formula	symmetry	case	functional	ε⊥ (normal to the (001) plane) [%]
Ba1 O6 Ru2 Sr1	P4/mmm	-1.5% isotropic strain within the (001) plane	GGA-PBE	0.929
Pd4 Se1	P-421c	+1% isotropic strain within the (001) plane	r²SCAN	-1.325
Bi1 Nb1	I41md	+1.6% isotropic strain within the (001) plane	GGA-PBE	-1.648
tetragonal SiS2	I-42d	-0.8% isotropic strain within the (001) plane	GGA-PBE	0.797
Ba2 O6 Ru1 Ta1	P4/mmm	+3.6% isotropic strain within the (001) plane	GGA-PBEsol	-1.609
BaSrTi2O6	P4/mmm	+0.75% biaxial strain in the (001) plane	DFT-LDA	-0.464
antiperovskite Fe2Ni2N	P4/mmm	+1.2% isotropic strain within the (001) plane	GGA-PBE	-0.790
InSc2AlN4	P-4m2	-0.75% biaxial strain in the (001) plane	GGA-PBEsol	1.188